Simulation summary

- O-covered Ir(111) (0.25 ML, fcc sites, 2×2), surface Ir atom (bonded to O and 9 Ir, and to S of the adsorbate; 1.1 Å below the adsorbate-free surface's top heavy atom; one of 2 alike) beside adsorbed atomic S, at a coverage of 0.98/nm²: r2SCAN+rVV10 Ir-O bond distance 2.07 Å, length of the shortest iridium–iridium bond 2.65 Å, Ir-Ir bond length (max) 2.89 Å, interatomic distance of the Ir-S bond (substrate to adsorbate) 2.30 Å